Simulation summary

## amorphous In-Zn oxide (In:Zn = 1:3), In atom (bonded to 4 O at 2.04 to 2.08 Å), defect-free, quenched sample 5
r2SCAN with semicore states results
remark: such values missed their lab check, which had only other elements; a learned potential made the glass
¹¹⁵In quadrupolar coupling constant C_Q: -225 MHz

## tetragonal rutile SnO2, Nb–Al complex (Nb_Sn–Al_Sn), charge +1, spin 1/2, about Cs symmetry, nucleus: O with 1 Al at 1.93 Å and 2 Sn at 2.10 Å, 2.69 Å from the atom with the most spin, mean of 2 alike
DFT-HSE06 results
p contribution to the site's PAW-sphere spin magnetisation: 0.040 electrons

## wurtzite GaN (P6_3mc, #186), N–B complex (N_i–B_Ga), charge +3, Cs symmetry, local vibrational mode: the 10th highest of 13, in a phonon gap
DFT-r2SCAN results
remark: its lab check passed, but had no case like this
harmonic frequency: 399 cm^-1
harmonic LVM frequency for ¹⁰B instead of ¹¹B at the defect B site: 403 cm^-1
ν̃_harm (¹⁴N → ¹⁵N at an N 1.45 Å from the defect B): 394 cm^-1

## ZrSiO4 (I41/amd), P on Si's site, charge -1
DFT-r2SCAN results
remark: such values missed their lab check
mean O 1s BE shift vs. defect-free bulk in the initial-state approximation (2 atoms 1.5 Å from the defect centre, lower-valued of 2 groups at this distance): 0.23 eV
initial-state ΔE_B(O 1s) w.r.t. perfect crystal (one atom at r = 1.5 Å from defect center, higher-valued of 2 site types at this r): 0.38 eV
initial-state O 1s core-level shift ΔE_B with respect to the perfect crystal for the atom at 2.3 Å from the defect centre: -1.76 eV
initial-state O 1s core-level shift ΔE_B with respect to the perfect crystal for the atom at 3.0 Å from the defect centre: -0.34 eV
average change in oxygen 1s binding energy from its perfect-crystal value for 2 atoms 3.2 Å from the defect center (initial-state approximation): -0.43 eV
initial-state O 1s core-level shift ΔE_B with respect to the perfect crystal for the atom at 3.4 Å from the defect centre: -0.17 eV

## the reaction MoO2(CH3)I* → MoO2I* + CH3* on Mo(111)
r2SCAN+rVV10//rev-vdW-DF2 results
remark: this method puts whole depositions too far uphill; a pose with a barely broken bond is lower
ΔE_r (each adsorbed species calculated separately): -0.34 eV

## isolated slab with 8 metal-atom layers built from bulk P21/c HfO2 in the (101) orientation, 3 H2O adsorbed on each surface per 41 Å² cell
r2SCAN+rVV10 results
remark: not checked against measurements
average net cation charge from Bader analysis in cation layer 1 from the surface, mean of both surfaces: 2.65 e
average net cation charge from Bader analysis in cation layer 2 from the surface, mean of both surfaces: 2.66 e
average net cation charge from Bader analysis in cation layer 3 from the surface, mean of both surfaces: 2.65 e
average net cation charge from Bader analysis in cation layer 4 from the surface, mean of both surfaces: 2.66 e

## amorphous InGaZnO4 surface model (OH coverage = 6.9 nm⁻²), gain peak (mostly the O-H stretch of OH bonded to two Zn) in the infrared difference spectrum (after less before, reacting groups only, field normal to the surface, 20 cm-1 line width) of the step O-H* + O-SiH2(NHtBu)* → (O)2SiH2* + tBuNH2 (earlier: SiH2(NHtBu)2 binds at O-H and loses NHtBu as tBuNH2), 1.2 nm² per periodic cell
r2SCAN+rVV10 results
remark: not checked against measurements; one small patch, and a learned potential made the glass; the product may have lower forms
increase in I_IR per cell, reported as one line of the same peak amplitude: 32 km/mol

## monoclinic ZrO2 (P21/c), Cu on Zr's site, net spin 0 μB at charge -1 and 1 μB at charge -2
DFT-HSE06 results
remark: the spin is unsure; such values missed their lab check
PL FWHM (0 K, electron capture, initial charge -1): 0.59 eV

## NH/TiN(111) (1 ML, bulk-continuation N sites), C atom (in C4H13N2Si; bonded to 3 H and N; one of 4 alike) of the adsorbed product of the step N-H* + SiH(NMe2)3 → N-SiH(NMe2)2* + HNMe2, surface coverage 1.08 nm⁻²
r2SCAN ΔSCF on r2SCAN+rVV10 geometries results
remark: not checked against measurements; an idealized termination; the product may have lower forms
initial-state part of the C 1s shift (relative to C bonded to 3 H and N in gaseous SiH(NMe2)3, after adding the adsorbate-free surface's work function): -0.23 eV

## polar orthorhombic (Pca21) HfO2 with Er on 6.25% of the cation sites and compensating vacancies on 1.56% of the O sites, clamped to the polar phase's (001) plane at +2% biaxial strain, in its own lowest orientation, one quasi-random Hf30Er2O63 cell
DFT-r2SCAN results
remark: not checked against measurements; 4f levels left out
computed E_g (counting any defect levels): 3.96 eV

## Ir(111) surface with a 1/4 ML (2×2) oxygen overlayer in fcc hollow sites, C atom (bonded to 3 H and C; C-C 1.53 Å) of intact adsorbed tBuNH2, surface coverage 0.98 nm⁻²
r2SCAN on r2SCAN+rVV10 geometries results
remark: the hole is probably overscreened in this small cell
final-state partial charge on C from Bader analysis, including the charge of the core hole: -1.12 e
screening electrons gained by the adsorbate with the core hole (Bader count, which overstates charge transfer): 0.30

## Si on Zn's site with added H near the interface of amorphous Al2O3 on ZnO(11-20), in the ZnO, 2.4 Å away from interface 1
DFT-HSE06 results
remark: one site in one model; shallow levels aren't counted
stable charge state across the ZnO band gap: 3 e

## gas-phase proton-transfer reaction MoI4 + HCl → MoClI3 + HI
transition-state theory with Eckart tunneling on ωB97M-V//ωB97X-D3(BJ) results
remark: this method missed its lab check on rates; part of the path wasn't followed, so the barrier may be higher
log₁₀ of the second-order rate constant (cm³ molecule⁻¹ s⁻¹) in the infinite-pressure limit at 100 °C: -19.9
log₁₀ of the second-order rate constant (cm³ molecule⁻¹ s⁻¹) in the infinite-pressure limit at 200 °C: -18.4
log₁₀ of the second-order rate constant (cm³ molecule⁻¹ s⁻¹) in the infinite-pressure limit at 300 °C: -17.3
log₁₀ of the second-order rate constant (cm³ molecule⁻¹ s⁻¹) in the infinite-pressure limit at 400 °C: -16.6

## h-BN (P63/mmc), Si on B's site, net spin 0 μB at charge +1 and 1 μB at charge 0
HISS results
remark: such values missed their lab check
Franck–Condon energy E_FC in final charge state +1, from the ground-state geometry of initial charge state 0: 1.98 eV

## substitutional Be on the Ti site in amorphous Ti35Al15N50, averaged over sites
RPBE on r2SCAN geometries results
remark: not checked against measurements; a learned potential made the glass; only 1 site gave a value; sites were chosen for an easy hop of the host's atom
binding energy to a neighboring Ti vacancy (positive = attractive): -0.47 eV
energy barrier for hopping into an adjacent Ti vacancy: 0.34 eV
excess activation energy of vacancy-mediated hopping over Ti's own (hop barrier difference less vacancy binding): 0.29 eV

## Si–O bond cleavage in the low-k organosilicate cluster model Si(OSiH3)(CH3)2–OSiH3 by HF2⁻ with NH4⁺ in aqueous solution, with 3 extra waters treated explicitly, 1 mol L⁻¹ preassembled etchant, via an associative path other than the lowest path identified
PBE0-D3(BJ)/SMD//B3LYP-D4 results
remark: this method missed its lab check
ΔG‡(25 °C, largest rise from reactants or any earlier minimum): 88.9 kJ/mol